GGA-PBEsol gives PdLi3 in Pm-3m (remark: doubtful) a Fermi-surface average of vF of 7.517 10⁵ m/s.

r²SCAN predicts that AgAuCoO₂ in C2/c has a net magnetic moment μ of 0.00 μB/atom.

PET-OMAD-S (machine-learned potential) gives ScAlN2 in R-3m (on the lattice of InAlN2) an elastic modulus C44 of 92.57 GPa, a Hill-averaged Poisson ratio of 0.218, an isotropic aggregate VP of 8.935 km/s, an aggregate shear-wave velocity VS of 5.363 km/s and a θD from elastic constants of 809.7 K.

WC predicts that Pt₃Ni₃GeSi₂ in Pm has an average DOS within approximately ±0.2 eV of the Fermi level of 0.244 states/eV per atom.

r²SCAN predicts that NiCu₂Zn in P4/mmm (+3% uniaxial strain parallel to [001]) has an average DOS within approximately ±0.2 eV of the Fermi level of 0.280 states/eV per atom, an elastic strain energy of 4.133 meV per atom and a uniaxial stress σ (positive in tension) of 3.662 GPa.

r²SCAN predicts that Ba₂LaNbO₆ in C2/m (-2.4% biaxial strain parallel to (010), zero out-of-plane strain) has an average electron effective mass of 0.80 m_e.

PET-OMAD-S (machine-learned potential) gives In2GaTe3 in P-3m1 an elastic modulus C44 of 20.88 GPa, a Hill-averaged Poisson ratio of 0.324, an isotropic aggregate VP of 3.232 km/s, an aggregate shear-wave velocity VS of 1.650 km/s and a θD from elastic constants of 182.4 K.

GGA-PBE predicts that HfZrO4 in Pmmn (+2.4% biaxial strain in the (001) plane) (remark: doubtful) has a directionally averaged hole effective mass (harmonic mean) of 1.408 m_e.

MACE-MPA-0 (machine-learned potential) predicts that Ti₂Cr₂AlN₃ in P6₃mc ((0001) in-plane biaxial strain of -4.5%) has an elastic strain energy of 48.41 meV per atom and a mean in-plane normal stress in the tension-positive convention of -17.64 GPa.

r²SCAN gives a sheet of NiBi2Te4 an average distance from each atom to its closest neighbor of 2.897 Å, a z_max − z_min of the atomic positions of 10.87 Å, a lattice constant a of 4.156 Å and a mean Ni-site bond distance (CN = 6) of 2.731 Å.

SCAN gives rock-salt TiC in Fm-3m a ΔEf of -1.03 eV atom⁻¹. In the lab, TiC (Fm-3m) shows a formation enthalpy of -184.5 kJ/mol (298 K).

HSE06@PBE gives a sheet of Bi₂Te₃ (uniaxial Δa/a0 = +1%, with a the shortest lattice vector) an electron affinity of 4.22 eV.